Computed values

Q: What does HSE06-D3(BJ)//r2SCAN+rVV10 give for the reaction Ru(cymene)(chd·H)* + H2 → RuH(cymene)(chd·H)* + H* (with that H on an atom that held the fragment) on amorphous Si3N4 with 4.3 NH2 and 4.3 NH per nm², carrying the product of N-H* + Ru(cymene)(chd) → N-Ru(cymene)(chd·H)* (1.16 nm² cell) (remark: not checked against measurements; its edge-sharing tetrahedra may be unusually reactive; one patch of a glass that a learned potential made; the reference surface relaxed to a lower form; the slab has a lower form; the surface rearranged as it relaxed)?
A: The reaction energy (from the separated reactants to the adsorbed products) is 0.01 eV.

Q: What does transition-state theory on ωB97M-V//r2SCAN+rVV10 give for the reaction O-H* + HfCl4 → O-HfCl3* + HCl at a full inhibitor layer of CF3C2H4SH (bound by CF3C2H4SH + OH* → C3H4SF3* + H2O; 3.3 per nm²), less one molecule per cell, on amorphous HfO<sub>2</sub> surface with an OH density of 6.7 nm⁻² (1.19 nm² cell, gas at 10 Pa) (remark: not checked against measurements; one patch of a glass that a learned potential made; with estimated vibrations)?
A: The Arrhenius activation energy of the reaction from the adsorbed state (250 °C) is 0.95 eV, the log10 of the rate constant of the reaction from the adsorbed state in s⁻¹ (250 °C) is 3.9, the log10 of the reverse rate constant in s⁻¹ (250 °C) is 10.6, the Arrhenius activation energy of desorption of the gaseous product (250 °C) is 0.18 eV, the log10 of the rate constant of desorption of the gaseous product in s⁻¹ (250 °C) is 12.5 and the log10 of the reaction probability per collision (250 °C) is 0.0.

Task: estimate the transition-state theory on r2SCAN+rVV10 result for the reaction [C8H18O3P]* + Mo(CO)6 → [C8H18O3P]Mo(CO)5* + CO at a full inhibitor layer of octylphosphonic acid (bound by OctPO3H2 → PC8H18O3* + ½ H2; 5.0 per nm²), less one molecule per cell, on clean TiN(100) (1.78 nm² cell, gas at 10 Pa) (remark: not checked against measurements; from a constrained structure, not a true saddle; with estimated vibrations).
Answer: Arrhenius activation energy of the reaction from the adsorbed state (250 °C) 3.56 eV, log10 of the prefactor of the reaction from the adsorbed state in s⁻¹ (250 °C) 10.6, log10 of the rate constant of the reaction from the adsorbed state in s⁻¹ (250 °C) -23.7 and log10 of the reaction probability per collision (250 °C) -35.5

Task: estimate the r2SCAN+rVV10 result for the reaction O-[C4H12NSi]* + Mo(NMe2)4 → O-Mo(NMe2)3* + [C4H12NSi]NMe2 (Mo(NMe2)4 = tetrakis(dimethylamido)molybdenum) at a full inhibitor layer of bis(dimethylamino)dimethylsilane (bound by SiMe2(NMe2)2 + H* → SiC4H12N* + C2H7N; 2.1 per nm²), less one molecule per cell, on amorphous SiO<sub>2</sub> surface with an OH density of 4.1 nm⁻² (1.45 nm² cell) (remark: an unconfirmed saddle; one patch of a glass that a learned potential made; the reference layer relaxed to a lower form; the slab has a lower form).
Answer: Bader charge of the reacting O atom at the transition state -1.69 e, Bader charge of the reacting Si atom at the transition state 3.03 e, Bader charge of the reacting Mo atom at the transition state 1.84 e and Bader charge of the reacting N atom at the transition state -1.16 e

Task: estimate the r2SCAN+rVV10 result for tricarbonyl(2,3-dimethylbutadiene)ruthenium adsorbed on 0.50 ML O/Mo(110) in the (2×1) phase (3-fold hollow sites) (1.12 nm² cell) (remark: includes a rearrangement of the surface).
Answer: shortest distance from the molecule's Ru to the surface's Mo 2.87 Å

Task: estimate the rev-vdW-DF2//r2SCAN+rVV10 result for HfCl4 adsorbed on a full inhibitor layer of CF3C2H4SH (bound by CF3C2H4SH → C3H4SF3* + ½ H2; 5.7 per nm²) on clean Ru(0001) (1.57 nm² cell) (remark: not checked against measurements).
Answer: molecular adsorption energy (negative if bound) -0.25 eV

Q: What does r2SCAN+rVV10 give for pentakis(dimethylamido)tantalum adsorbed on a full inhibitor layer of aniline (bound by aniline → C6H6N* + ½ H2; 2.7 per nm²), less one molecule per cell, on clean W(110) (1.48 nm² cell)?
A: The shortest distance from the molecule's H to the surface's W is 2.49 Å, the height of the precursor's Ta above the undisturbed layer's top heavy atom is 3.5 Å and the net Bader charge of the adsorbed molecule is -0.03 e.

Task: estimate the transition-state theory on r2SCAN+rVV10 result for the reaction [C4H11O3Si]* + HfCp(NMe2)3 → NMe2* + [C4H11O3Si]Hf(C5H5)(NMe2)2* (HfCp(NMe2)3 = (cyclopentadienyl)tris(dimethylamido)hafnium) at a full inhibitor layer of butyltrihydroxysilane (bound by Si(nBu)(OH)3 → SiC4H11O3* + ½ H2; 5.4 per nm²) on clean Cu(111) (1.48 nm² cell, gas at 10 Pa) (remark: not checked against measurements; a surface atom is drawn up, over an unknown barrier; an inhibitor lifts off the surface, over an unknown barrier; from a constrained structure, not a true saddle; the final products' energy is unknown; the reference layer relaxed to a lower form; with estimated vibrations).
Answer: log10 of the net rate per site in s⁻¹, ignoring competing reactions (150 °C) -48.3, log10 of the net rate per site in s⁻¹, ignoring competing reactions (250 °C) -39.6 and log10 of the net rate per site in s⁻¹, ignoring competing reactions (350 °C) -33.6